DFT results

LDA predicts that the (001) surface plane of Nb$_{3}$N (space group #62) has a WF of 3.90 eV.

r²SCAN gives the (001) surface plane of Eu$_{4}$In$_{2}$N (space group #141) a WF of 3.02 eV.

r²SCAN gives the (11$\bar{2}$0) surface plane of Nb$_{7}$Zn$_{6}$ (space group #166) a WF of 4.53 eV.

GGA-PBEsol predicts that the (105) surface plane of ThOs$_{2}$Ge$_{2}$ (space group #139) has a WF of 3.99 eV.